Computed values

We ran LDA on r2SCAN+rVV10 geometries on the 10-cation-layer free-standing (001) slab of α-PbO2-structured SnO2 (Pbcn) (hkl relative to a 4.7 Å × 5.7 Å × 5.2 Å cell, unpassivated) (remark: not checked against measurements) and found that its surface energy (mean of both faces) is 1.77 J/m2, its energy relative to the bulk rutile (P42/mnm) phase is 336.0 meV per cation, its energy of the crystal that it was cut from relative to the bulk rutile (P42/mnm) phase is 36.8 meV per cation and its magnitude of the difference between its faces' vacuum levels is 0.00 eV.